Calculated properties

Compound & Space group & System & Functional & Shortest W–O bond length, q = -3 [angstrom] & W dopant offset from the lattice site at q = -3 [angstrom] & Shortest W–O bond length, q = -4 [angstrom] & W dopant offset from the lattice site at q = -4 [angstrom] \\
\hline
monoclinic HfO2 & P21/c & W on Hf's site & HSE06 hybrid DFT & 2.02 & 0.64 & 2.09 & 0.66 \\